DFT results

WC run on AuCd3 [Pm-3m, No. 221], Pt_Au, 1 in every 8 substituted finished: average DOS within approximately ±0.4 eV of the Fermi level = 0.250 states/eV per atom
GGA-PBE run on NiCuAl [P3m1], Zn substituting for Ni, 1 in 9 finished: average DOS within approximately ±0.4 eV of the Fermi level = 0.554 states/eV per atom
LAK run on Co3Pt2Ni3 [P4mm, No. 99] finished: average DOS within approximately ±0.4 eV of the Fermi level = 0.802 states/eV per atom, spin polarization ratio near the Fermi energy = -69.44 %, largest local spin magnetic moment μ_spin = 2.133 μB
LDA run on RuO2 [P42/mnm], N substituting for O, 1 in 16 finished: average DOS within approximately ±0.4 eV of the Fermi level = 0.660 states/eV per atom
GGA-PBE run on NbRu2Al [Fm-3m, No. 225] finished: average DOS within approximately ±0.4 eV of the Fermi level = 0.115 states/eV per atom
GGA-PBE run on WReO6 [P4/mmm, No. 123], Ta_W, 1 in every 4 substituted finished: average DOS within approximately ±0.4 eV of the Fermi level = 0.144 states/eV per atom
revTPSS run on MoReS3Te [P3m1, No. 156] finished: average DOS within approximately ±0.4 eV of the Fermi level = 0.316 states/eV per atom
WC run on SrAuSi3 [I4mm, No. 107], Cd_Au, ε_biaxial = +0.75%, strain plane (001) in the ordered-cell basis, doping level 1/9 finished: average DOS within approximately ±0.4 eV of the Fermi level = 0.250 states/eV per atom